Simulation summary

formula, system, theory, remark, result
α-cristobalite SiO2(101) with 4.9 Q³ silanols per nm², "reaction Ru(tmm)(CO)3 → Ru(tmm)(CO)2* + CO (Ru(tmm)(CO)3 = tricarbonyl(trimethylenemethane)ruthenium), in-plane cell area 1.63 nm², pressure of the gas 10 Pa", transition-state theory on r²SCAN+rVV10, this method missed its lab check on sticking probabilities; a lower path may exist, "log10(net TOF / s⁻¹) at 150 °C, without competing reactions -13.9; log10(net TOF / s⁻¹) at 250 °C, without competing reactions -11.3; log10(net TOF / s⁻¹) at 350 °C, without competing reactions -9.4; log10(net TOF / s⁻¹) at 450 °C, without competing reactions -8.1"
bare TiN(100), "reaction [C5H9O2]* + Mo(CO)6 → [C5H9O2]Mo(CO)5* + CO at a full inhibitor layer of pivalic acid (bound by tBuCOOH → C5H9O2* + ½ H2; 3.9 per nm²), 1.78 nm² cell", r²SCAN+rVV10, "not checked against measurements; from a constrained structure, not a true saddle; its electronic state is in doubt; the reference layer relaxed to a lower form", activation energy from the adsorbed state 5.44 eV
bare Ru(0001), "reaction [C5H14NSi]* + Ru(acac)3 → acac* + [C5H14NSi]Ru(acac)2* (Ru(acac)3 = tris(acetylacetonato)ruthenium) at a full inhibitor layer of (dimethylamino)trimethylsilane (bound by SiMe3(NMe2) → SiC5H14N* + ½ H2; 1.9 per nm²), 1.57 nm² cell, gas at 10 Pa", transition-state theory on rev-vdW-DF2//r²SCAN+rVV10, "not checked against measurements; from a constrained structure, not a true saddle; the final products' energy is unknown; with estimated vibrations", "log10(net TOF / s⁻¹) at 150 °C, without competing reactions -43.3; log10(net TOF / s⁻¹) at 250 °C, without competing reactions -36.4; log10(net TOF / s⁻¹) at 350 °C, without competing reactions -31.7"
amorphous HfO2 surface with an OH density of 6.7 nm⁻², "tetrakis(dimethylamido)hafnium adsorbed on a full inhibitor layer of pinacolborane (bound by HBpin + H* → BC6H12O2* + H2; 3.3 per nm²), less one molecule per cell,, slab cell with a surface area of 1.19 nm²", HSE06-D3(BJ)//r²SCAN+rVV10, not checked against measurements; one patch of a glass that a learned potential made, molecular ΔE_ads (negative for binding) -0.98 eV
bare copper(111), "reaction [C4H11O3Si]* + Ru(tmm)(CO)3 → [C4H11O3Si]Ru(tmm)(CO)2* + CO (Ru(tmm)(CO)3 = tricarbonyl(trimethylenemethane)ruthenium) at a full inhibitor layer of butyltrihydroxysilane (bound by Si(nBu)(OH)3 → SiC4H11O3* + ½ H2; 5.4 per nm²), slab cell with a surface area of 1.48 nm²", rev-vdW-DF2//r²SCAN+rVV10, "not checked against measurements; from a constrained structure, not a true saddle; the reference layer relaxed to a lower form", transition-state energy relative to the separated reactants 6.28 eV; activation energy from the adsorbed state 6.50 eV
bare tungsten(110), "(cyclopentadienyl)tris(dimethylamido)hafnium adsorbed on a full inhibitor layer of aniline (bound by aniline → C6H6N* + ½ H2; 2.7 per nm²), slab cell with a surface area of 1.48 nm²", r²SCAN+rVV10, not checked against measurements, molecular ΔE_ads (negative for binding) -0.97 eV